Simulation summary

We ran r²SCAN on the Ta_i defect in beta-Si3N4 (P63/m) (net spin 0 μB at charge -1 and 1 μB at charge -2, in a metastable form at charge -1) (remark: one charge is never the lowest (negative U); a lower electronic state was found; the same atoms are lower as another defect; such values missed their lab check) and found that its Franck–Condon shift d_FC in charge state -1, from the geometry of charge state -2 is 0.55 eV, its Huang–Rhys factor on the q = -1 potential energy surface, starting from the q = -2 structure is 9.4, its effective phonon energy ħΩ in charge state -1, along the -1/-2 configuration coordinate is 44 meV, its Franck–Condon shift d_FC in charge state -2, from the geometry of charge state -1 is 0.55 eV, its Huang–Rhys factor on the q = -2 potential energy surface, starting from the q = -1 structure is 9.0 and its effective phonon energy ħΩ in charge state -2, along the -1/-2 configuration coordinate is 47 meV. When the band of the Al-N stretch of NH2 bonded to Al (mixed with the motion of the slab's own bonds; rock of NH2 bonded to Al; 4 modes per cell) at the reacting site before the step N-H* + Hf(NMe2)4 → N-Hf(NMe2)3* + HNMe2 on AlN(10-10) with 1 ML NH2 atop surface Al and 1 ML H atop surface N (one per site) (0.9 nm² cell) is calculated with r²SCAN+rVV10, the lower end of the band's harmonic frequency range is 710 cm⁻¹, the harmonic wavenumber of the highest mode in the band is 754 cm⁻¹, the harmonic frequency ω seen with the IR field perpendicular to the surface plane is 753 cm⁻¹ and the band position (harmonic, electric vector parallel to the surface) is 723 cm⁻¹. When the conversion of adsorbed CH3CH2I to adsorbed CH2CH2I plus adsorbed hydrogen on Rh(111) covered beforehand by 1.3 hfac per nm² (1.57 nm² cell, hfac: hexafluoroacetylacetonate) is calculated with harmonic transition-state theory on r²SCAN+rVV10//rev-vdW-DF2 (remark: the same calculation in rev-vdW-DF2 missed its lab check on clean surfaces' barriers; the slab's lower magnetic state isn't used; further bonds break past the saddle), the 200 °C forward rate constant, log10(k/s⁻¹) is 6.2, the 300 °C forward rate constant, log10(k/s⁻¹) is 7.3 and the 400 °C forward rate constant, log10(k/s⁻¹) is 8.1. When the reactant complex of the gas-phase ligand exchange Rh(EtCp)(cod) + AlH3 → RhH(cod) + AlH2(EtCp) (singlet; cod: 1,5-cyclooctadiene) is calculated with ωB97X-D3(BJ), the length of the Rh–C bond that is cleaved in the reaction is 2.18 angstrom, the Rh–C Mayer BO (bond cleaved in the reaction) is 1.98, the length of the Al–H bond that is cleaved in the reaction is 1.61 angstrom, the Al–H Mayer BO (bond cleaved in the reaction) is 0.92, the r(Rh–H) for the bond made in the reaction is 3.43 angstrom and the Rh-H Mayer bond order (bond formed by the reaction) is 0.04. When a Cl atom (bonded to Al, and to 2 Hf of the surface; Cl-Al 2.26 Å, Cl-surface Hf 2.63 to 3.06 Å) of intact adsorbed AlCl3 on bare monoclinic HfO2(001) (coverage 0.95 per nm²) is calculated with HSE06 ΔSCF on r²SCAN+rVV10 geometries (remark: its lab check passed, but had no case like this; the surface is metastable, as it has a lower form; at best metastable, as a reacted form is lower), the Cl 2p3/2 core ionization energy (relative to the vacuum level of the surface with no adsorbate, calibrated using one experimental peak) is 204.48 eV. We ran r²SCAN on the Pd_i defect in ordered Hf0.5Zr0.5O2 (P-1) (an ordered alloy) and found that its nearest-neighbour Pd–O distance, charge state +3 is 1.99 angstrom, its nearest-neighbour Pd–O distance, charge state +2 is 2.00 angstrom, its nearest-neighbour Pd–O distance, charge state +1 is 2.13 angstrom, its nearest-neighbour Pd–O distance, charge state 0 is 2.06 angstrom, its nearest-neighbour Pd–O distance, charge state -2 is 2.14 angstrom and its nearest-neighbour Pd–O distance, charge state -3 is 2.16 angstrom. When oxidation of Si(SiH3)2F-H at its Si-H bond by H2O2 with F⁻ ions in aqueous solution (cluster model of Si) (3 further explicit waters, etchant at 1 mol/L, its parts already together, multistep oxidation) is calculated with PBE0-D3(BJ)/SMD//B3LYP-D4 (remark: this method missed its lab check), the ΔG‡ at 25 °C (maximum rise in G from the reactants or any prior on- or off-path minimum) is 62.5 kJ mol⁻¹ and the per-bond log10 TST rate (rate in s⁻¹) for 1 M preassociated etchant at T = 25 °C is 1.8. We ran r²SCAN+rVV10 on the reaction Si-C + CH3OH → Si-OCH3 + H-C of one molecule with one Si-C bond in organosilicate glass (SiCOH) with 25% of its bridges as Si-CH2-Si (Si32C16O48H32 model) (at one 1.86 Å bond picked as typical, with the attacked Si bonded to 2 O and 2 C, and the leaving C to 2 H and 2 Si at angles of 108°, 110° and 118° to the bond, with the molecule beside it, before it reacts) (remark: the glass is a bond-switching model) and found that its distance between the attacked Si and the leaving C is 1.85 angstrom, its d(Si–O) between the attacked atom and the O from the molecule is 4.40 angstrom, its distance between the O of the molecule and the transferred H is 0.97 angstrom and its distance between the leaving C and the transferred H is 4.04 angstrom. We ran ωB97M-V//r²SCAN+rVV10 on the ligand transfer F* + Al(C2H5)3 → C2H5* + AlF(C2H5)2, which hands C2H5 to a top Al atom (originally bonded to 2 O and 2 F) on amorphous Al2O3 (7.2 F nm⁻²) (1.11 nm² cell) (remark: r2SCAN+rVV10 missed its lab check on barriers; a higher saddle may lie on the way; one patch of a glass that a learned potential made; the surface is metastable, as it has a lower form) and found that its reaction barrier with respect to the adsorbed reactant is 0.60 eV, its energy of the TS referenced to the separated reactants is -1.18 eV and its E_a,rev (from the adsorbed products) is 0.19 eV. When the reaction Si-C + CH3OH → Si-OCH3 + H-C of one molecule with one Si-C bond in amorphous SiC:H with a hydrogen content of 42 at.% (simulation cell Si40C44H60) (at one 1.88 Å bond picked as typical, with the attacked Si bonded to 3 C and 1 Si, and the leaving C to 2 H and 2 Si at angles of 101°, 113° and 116° to the bond) is calculated with PBE0-D3(BJ) on r²SCAN+rVV10 geometries (remark: not checked against measurements; the glass is a bond-switching model), the pre-reactive complex energy relative to the separated reactants (free molecule and empty glass) is -0.06 eV. We ran transition-state theory on RPBE with r²SCAN+rVV10's prefactor on a Si monomer on Zn(0001) (remark: the same calculation in r2SCAN+rVV10 missed its lab check on barriers) and found that its jump rate per path along the easiest diffusion direction at 25 °C is 5e+10 s⁻¹ and its jump rate per path along the easiest diffusion direction at 100 °C is 1.2e+11 s⁻¹. When an O atom (bonded to 1 Ga and 2 Zn; 2.83 Å from the defect) at interstitial H (charge -1; as H on metal; nearest metals Zn at 1.6 Å, Zn at 1.8 Å, Ga at 3.1 Å, Ga at 3.1 Å and Zn at 3.3 Å) in amorphous ternary oxide containing gallium and zinc in a mole ratio of 1 to 1 is calculated with r²SCAN (remark: not checked against measurements; a learned potential made the glass; usually not the lowest form at this charge; without the cell's charged background, about 0.2 eV higher per unit of positive charge; with the core hole its sign may differ), the O 1s BE shift (initial state only) vs. mean O BE of the defect-free film is -0.73 eV and the ΔE_B(O 1s, initial state) with respect to the same site in the defect-free cell is -0.17 eV. When MgZnO2:Sb (space group Pmc2₁) with Sb substituting 12.5% of Zn, [Sb_Zn] = 2.6×10²¹ cm⁻³ (ordered alloy, periodic array of neutral dopants, at the undoped r2SCAN lattice, site symmetry m, no spin-orbit coupling) is calculated with LAK on r²SCAN geometries (remark: not checked against measurements; the host is distorted throughout the cell; another form is close in energy, and other methods may prefer it), the mean energy of the minority-spin Sb p level in the conduction band (above the valence band edge) is 5.09 eV, the bottom of the minority-spin Sb p level in the conduction band (above the valence band edge) is 4.07 eV, the top of the minority-spin Sb p level in the conduction band (above the valence band edge) is 6.78 eV, the filling of the minority-spin Sb p level in the conduction band is 0.0 % and the share on Sb of the minority-spin Sb p level in the conduction band is 42 %. We ran r²SCAN ΔSCF on r²SCAN+rVV10 geometries on a B atom (in B2H5; bonded to 3 H and B, and to Al of the surface) of the adsorbed product of the step B2H6 → H* + B2H5* (B2H6 dissociates at its B-H bond) on bare Al(111) (coverage 0.91 per nm²) (remark: not checked against measurements; the product may have lower forms) and found that its E_B(B 1s) + Φ(adsorbate-free surface) − E_B(B 1s, B bonded to 4 H and B in B2H6 gas) is -3.62 eV, its B 1s core-level shift in the initial-state approximation (referenced to B bonded to 4 H and B in gas-phase B2H6, with the pre-adsorption work function added) is -0.05 eV and its final-state part of ΔBE(B 1s) vs. B bonded to 4 H and B in B2H6(g) (work function Φ of the adsorbate-free surface added) is -3.57 eV. We ran r²SCAN on an In atom (bonded to 4 O; 3.30 Å from the defect) at interstitial H (charge -1; as H on metal; nearest metals In at 1.9 Å, In at 2.1 Å, Ga at 2.3 Å, Ga at 2.6 Å and In at 2.8 Å) in amorphous In-Ga-Zn oxide (In:Ga:Zn = 10:1:1) (remark: such values missed their lab check, which had only other elements; a learned potential made the glass; usually not the lowest form at this charge) and found that its indium-115 quadrupolar coupling C_Q is -255 MHz and its EFG tensor asymmetry is 0.40. When BAs (F-43m) with C on 6.25% of the B sites (2.3×10²¹ cm⁻³) (periodic array of neutral dopants, at the undoped r2SCAN lattice, no spin-orbit coupling) is calculated with LAK on r²SCAN geometries (remark: not checked against measurements), the rigid-band E_F − E_CBM of the pure host at equal electron concentration is 0.436 eV and the g(E_F) of the undoped host in the rigid-band model at equal electron concentration is 9.3e+21 per eV per cm³. When a free-standing 1.52 nm diameter [100] nanowire of ScAl (Pm-3m) (32 atoms per repeat, as Al16Sc16) is calculated with PBEsol on rescaled r²SCAN geometries (remark: this method missed its lab check on elements' work functions), the Φ is 3.59 eV. We ran DD-r²SCAN on Vac_Si–Zr_Si in α-quartz SiO2 (P3221) (in its lowest form at each charge) (remark: the supercell may bias an open shell's anisotropy; depends on the cell's size; not checked against measurements) and found that its dE_f/dε_∥ ((001) biaxial strain, tension positive, charge state -1, E_F = E_VBM) is -18 meV/%, its lowest slope of formation energy vs. tensile strain among defect orientations, uniaxial stress along [100], charge -1, Fermi level at the valence band maximum is -74 meV/% and its max. dE_f/dε over orientations (uniaxial stress ∥ [100], tensile ε > 0, q = -1, E_F = E_VBM) is 110 meV/%. When an amorphous ternary oxide containing gallium and zinc in a mole ratio of 1 to 2 (defect-free, quenched sample 7) is calculated with HSE06 ΔSCF on r²SCAN geometries (remark: such values missed their lab check; a learned potential made the glass), the change in the average O 1s − Ga 2p binding energy difference relative to crystalline β-Ga2O3 is -0.23 eV and the change in the mean O 1s − Zn 2p binding energy difference relative to crystalline ZnO is -0.30 eV. We ran HSE06 on r²SCAN geometries on an O atom (bonded to 3 Ga; 2.69 Å from the defect) (the lower in coupling of 2 such) at an O vacancy holding one H (charge +1; as H on metal; the missing O was bonded to 3 Ga; nearest metals Ga at 2.0 Å, Ga at 2.0 Å, Ga at 2.2 Å, Ga at 3.1 Å and Ga at 3.3 Å) in non-crystalline Ga2O3 (remark: such values missed their lab check; a learned potential made the glass) and found that its ¹⁷O quadrupolar coupling constant C_Q is 6.17 MHz. We ran binary-encounter-Bethe (BEB) theory on G0W0 levels//ωB97X-D3(BJ) on gaseous SiHBr (name: bromosilylene) (remark: this method missed its lab check) and found that its peak electron-impact total ionization cross section (TICS) is 8.67 Å². We ran rev-vdW-DF2 on the band of the bend of CH bonded to two C and Ru (mixed with the C-C stretch of CH bonded to two C and Ru; the highest in wavenumber of 6 such; 2 modes per cell) at the reacting site before the step C5H5* + H* → CpH (earlier: CpH dissociates at a bond to H) on bare Ru(0001) (1.0 nm² cell) (remark: such values missed their lab check in r2SCAN+rVV10) and found that its intensity-weighted mean harmonic frequency is 1336 cm⁻¹. We ran r²SCAN on Al-doped GaSb (F-43m, 5.5×10²⁰ cm⁻³, 3.12% of Ga sites substituted) (periodic array of neutral dopants, at the undoped r2SCAN+rVV10 lattice) and found that its ⟨Δa/a⟩ expected on full cell relaxation is 0.027 % and its dopant lattice expansion coefficient β = (Δa/a)/N is 0.49 Å^3. We ran rev-vdW-DF2//r²SCAN+rVV10 on Si2Cl6 on pristine hexagonal wurtzite ZnO(10-10) (coverage 0.75 per nm², reacted: split into Si2Cl5 (on O and Zn) and Cl (on Zn), 1 Si-Cl bond opened) (remark: not checked against measurements; other products may be lower) and found that its reactive chemisorption energy, gas-phase reference (negative = exothermic) is -3.35 eV. We ran r²SCAN+rVV10 with HSE06 band edges + a hydrogenic model with r²SCAN's band mass on the Au_i defect in B1 PbSe (in the growth that favours it most, with chemical potentials relative to the elements of 0 eV for Au) (remark: a lower state may be missing; not checked against measurements) and found that its formation energy at the VBM for charge state 0 is 1.71 eV. We ran LAK on r²SCAN geometries on an O atom (bonded to 4 Zn at 1.91 to 2.05 Å) (the lower in coupling of 2 such) in amorphous ternary oxide containing gallium and zinc in a mole ratio of 1 to 5 (defect-free, quenched sample 6) (remark: such values missed their lab check; a learned potential made the glass) and found that its ¹⁷O quadrupolar coupling constant C_Q is 1.74 MHz. When substitutional Ti on the Al sublattice at the Σ11 (113)[1-10] symmetric tilt boundary in L12 Al3Sc (1.81 solute atoms per nm²) is calculated with PBEsol + Landauer transport (remark: the same calculation in r2SCAN missed its lab check on pure metals' clean boundaries; the functionals differ widely on the added resistance; what a magnetic solute adds depends strongly on the functional; the functionals differ on the solute's moment; may not be converged), the added area-specific resistance vs. the undoped boundary is -0.050 fΩ m², the AR is 1.66 fΩ m², the mean probability of electron backscattering at the interface is 48.9 % and the Landauer conductance per unit area is 0.2939 ×10¹⁵ S/m². We ran HSE on a Ge dangling bond (backed by two Ge and one Si) with P in place of the Ge near the interface of SiO2 on relaxed Si0.25Ge0.75(001) (0.5 Å into the Si0.25Ge0.75 from interface 2) (remark: one site in one model) and found that its net spin moment, q = 0 is 0.00 μ_B, its nearest-neighbour distance of the P atom (P–Si), q = 0 is 2.241 angstrom and its intrinsic atomic orbital charge, P atom, q = 0 is -0.24 e. We ran TASK on r²SCAN geometries on Br-doped CdTe (F-43m, 4.5×10²⁰ cm⁻³, 3.12% of Te sites substituted) (periodic array of neutral dopants, at the undoped r2SCAN+rVV10 lattice, no spin-orbit coupling) (remark: not checked against measurements) and found that its calculated band gap E_g of the undoped host is 1.981 eV. We ran harmonic transition-state theory on RPBE//rev-vdW-DF2 on SiHCl3* → SiHCl2* + Cl* over Si-terminated NiSi2(111) in the presence of 1.7 PF3 per nm² (1.15 nm² cell) (remark: DFT didn't follow the whole path; the reactant is unbound in this method, so this means little) and found that its 200 °C forward rate constant, log10(k/s⁻¹) is 4.5, its 300 °C forward rate constant, log10(k/s⁻¹) is 5.8 and its 400 °C forward rate constant, log10(k/s⁻¹) is 6.8. When the band of the bend of OH bonded to Ga and In (the higher in wavenumber of 2 such; one mode per cell) at the reacting site before the step O-H* + O-MoO2Cl* → (O)2MoO2* + HCl (earlier: MoO2Cl2 binds at O-H and loses Cl as HCl) on a-InGaZnO4 with 6.9 surface OH sites per nm² (1.2 nm² cell) is calculated with GGA-PBEsol (remark: such values missed their lab check in r2SCAN+rVV10; one small patch, and a learned potential made the glass), the wave number (harmonic) is 1123 cm⁻¹. When Mg_Ga–Li_Ga in wurtzite GaN (P63mc) (in its lowest form at each charge) is calculated with r²SCAN (remark: not checked against measurements), the relaxation volume (charge state -1, electron reservoir at the VBM) is 4.8 Å^3, the Ω_rel for q = -1 with E_F at the conduction-band minimum is -0.9 Å^3, the dE_f/dε_∥ ((001) biaxial strain, tension positive, charge state -1, E_F = E_VBM) is -102 meV/%, the lowest slope of formation energy vs. tensile strain among defect orientations, uniaxial stress along [100], charge -1, Fermi level at the valence band maximum is -62 meV/% and the max. dE_f/dε over orientations (uniaxial stress ∥ [100], tensile ε > 0, q = -1, E_F = E_VBM) is -21 meV/%.